Simulation summary

Calculations on a (110)-oriented Ir3Ni surface (Pmmm, orthorhombic) (8.7 Å thin film) with hybrid DFT (HSE06) (remark: doubtful: it includes the strain energy of another functional's geometry) yield a surface energy per unit area of 2.51 J/m^2.
With DFT (PBEsol), we obtain for AuCu2Zn (Pmm2, orthorhombic) an atomic volume of 13.3 Å³/atom.
Calculations on the (111) surface of Zr3Sn (Pm-3m) (10.2 Å film) with DFT (r2SCAN) yield an electron work function of 4.15 eV.
With DFT (PBEsol), we obtain for the (100) surface of SrPtAuAl5 (Imm2) (6.2 Å film) (remark: doubtful) a density of states within about 0.2 eV of the Fermi energy of 0.454 states/eV per atom.
Calculations on Mn2GaGe (I4mm, tetragonal) with DFT (PBEsol) yield a magnetic moment of 0.00 μB/atom.
Calculations on La2PtPdAsP (Cm, monoclinic) with MACE-MPA-0 (machine-learned potential) yield an atomic volume of 22.1 Å³/atom.
Calculations on the (100) surface of MoPtNi2 (I4/mmm) (3.7 Å film) with hybrid DFT (HSE06) yield a calculated band gap of 0.00 eV.
With PET-MAD-S 1.6 (machine-learned potential), we obtain for InAlS2 (I4/mcm) an elastic stiffness coefficient c44 of 19.95 GPa, a νH of 0.258, a polycrystalline longitudinal sound velocity of 4.332 km s⁻¹, a polycrystalline transverse sound velocity of 2.476 km s⁻¹ and an elastic Debye temperature θD of 288.1 K.
Calculations on Y6RuI10 (P-1, triclinic) with r2SCAN50 (remark: doubtful) yield a calculated largest eigenvalue gap in the neighborhood of the Fermi level of 2.759 eV.
With hybrid DFT (HSE06), we obtain for Ni incorporated on the Al sublattice in AgZn2AlSe4 (I-42m, tetragonal) (1 out of 5) an a-axis lattice constant of 5.821 angstrom, a c-axis lattice parameter of 11.26 angstrom, a mean dopant–neighbour distance over the 4 closest atoms of 2.356 angstrom and a volumetric strain based on volume per atom of -0.462 %.
With r2SCAN+rVV10+SOC, we obtain for a (10-10)-oriented LaPdGa surface (P-62m, hexagonal) (6.2 Å thin film) (remark: doubtful: it includes the strain energy of another functional's geometry) a surface energy per unit area of 1.33 J/m^2.
Calculations on neutral Te on the S site (next to 1 Sn and 2 Te) in a sheet of SnTeS4 (36-atom supercell) with HLE16 yield a calculated largest eigenvalue gap in the neighborhood of the Fermi level of 1.298 eV and a calculated highest occupied to lowest unoccupied eigenvalue gap of 1.298 eV.